1. W (space group Im-3m), free-standing (110) nanofilm (thickness 1.12 nm), 5 atomic layers thick, top surface covered by an ordered oxygen overlayer at 7 atoms nm⁻², T = 300 K, current ∥ [001]: PBEsol + non-self-consistent spin-orbit coupling on rescaled r²SCAN geometries (remark: not checked against measurements) Sharvin conductance per width GSh/W at a Fermi-level offset of -0.2 eV 10.8 G₀/nm, Sharvin conductance per width GSh/W at a Fermi-level offset of -0.1 eV 10.5 G₀/nm, Sharvin conductance per width GSh/W at a Fermi-level offset of +0.1 eV 11.2 G₀/nm, Sharvin conductance per width GSh/W at a Fermi-level offset of +0.2 eV 11.0 G₀/nm
2. Os2Al3 (space group I4/mmm), free-standing 0.66 nm thick (110) film, 3 atomic layers, 300 K, current along [1-10]: RPBE on rescaled r²SCAN geometries (remark: not checked against measurements) Sharvin conductance per width GSh/W at a Fermi-level offset of -0.2 eV 6.11 G₀/nm, Sharvin conductance per width GSh/W at a Fermi-level offset of -0.1 eV 6.39 G₀/nm, Sharvin conductance per width GSh/W at a Fermi-level offset of +0.1 eV 6.15 G₀/nm, Sharvin conductance per width GSh/W at a Fermi-level offset of +0.2 eV 5.24 G₀/nm